First-principles data

SrO₂ (space group Immm) by HSE06 => longest distance from Sr to its first shell of neighbours 2.576 Å
In₂AlMgSr₂ (space group Cm), uniaxial strain ε = +1.5% along [010] by r2SCAN => longest distance from Sr to its first shell of neighbours 4.318 Å, mean transverse strain -0.371 %
Sc₂Sr₂O₅ (space group C2/m), P = 2.5 GPa by r2SCAN => longest distance from Sr to its first shell of neighbours 2.664 Å, change in volume -6.822 %
InSrClBr₂ (space group P2₁/m), (001) in-plane biaxial strain of -1.2% by r2SCAN => longest distance from Sr to its first shell of neighbours 3.128 Å, strain normal to the (001) plane 1.272 %
MgSrBaAs₂ (space group Cmc2₁) by r2SCAN => longest distance from Sr to its first shell of neighbours 3.361 Å
Sn₂Cu₂Sr (space group C2/m), uniaxial strain ε = +1% along [001] by r2SCAN => longest distance from Sr to its first shell of neighbours 3.858 Å, mean transverse strain -0.291 %
SrN₆ (space group Fddd), P = 2.5 GPa by HSE06 => longest distance from Sr to its first shell of neighbours 2.692 Å, change in volume -5.939 %
orthorhombic CuSrO₂, P = 2.5 GPa by r2SCAN => longest distance from Sr to its first shell of neighbours 2.641 Å, change in volume -2.583 %
HfSrO₃ (space group Cmcm), (001) in-plane biaxial strain of +1.5% by r2SCAN => longest distance from Sr to its first shell of neighbours 2.711 Å, strain normal to the (001) plane -0.748 %
BaSrPdAg (space group Amm2), +2% biaxial strain in the (001) plane by r2SCAN => longest distance from Sr to its first shell of neighbours 3.481 Å, strain normal to the (001) plane -1.926 %
CaSrRa₂Br₈ (space group C2/m), uniaxial strain ε = +3% along [010] by r2SCAN => longest distance from Sr to its first shell of neighbours 3.339 Å
SrAl2O4 (space group Pnma) by r2SCAN => longest distance from Sr to its first shell of neighbours 2.594 Å
Pb₅SrTe₆ (space group C2/m), (010) in-plane biaxial strain of +3% by r2SCAN => longest distance from Sr to its first shell of neighbours 3.422 Å, strain normal to the (010) plane -2.056 %
AuSr₂ (space group Pnnm), (010) in-plane biaxial strain of -1.2% by r2SCAN => longest distance from Sr to its first shell of neighbours 3.139 Å, strain normal to the (010) plane 1.115 %